MnBiVO5 (P-1), Mo_{V} center, 1 out of 4 | EV93 | total spin magnetic moment of the cell 0.998 μB | maximum spin magnetic moment on a single atom 4.451 μB
Ta4Re3Ir (Pmmm) | PET-OMAD-S (machine-learned potential) | formation enthalpy -0.39 eV/atom